Simulation summary

HSE06 (relaxed in HSE06) + transition-state theory with r2SCAN prefactors run on V_O filled by two H in amorphous Ga-Zn-O, Ga:Zn = 5:1, mean over sites (remark: a learned potential made the glass; not checked against measurements) finished: log10 of the lowest-barrier hop's rate per second (charge 0, H moves among the metals, at 100 °C) = 0.8, log10 of the lowest-barrier hop's rate per second (charge 0, H moves among the metals, at 250 °C) = 4.3, log10 of the lowest-barrier hop's rate per second (charge 0, H moves among the metals, at 400 °C) = 6.2
r2SCAN + transition-state theory run on V_O in a-In-Ga-O (In:Ga = 1:2), mean over sites (remark: a learned potential made the glass; not checked against measurements) finished: log10 of the lowest-barrier hop's rate per second (charge +2, the vacancy moves, at 100 °C) = 3.8, log10 of the lowest-barrier hop's rate per second (charge +2, the vacancy moves, at 250 °C) = 6.4, log10 of the lowest-barrier hop's rate per second (charge +2, the vacancy moves, at 400 °C) = 7.9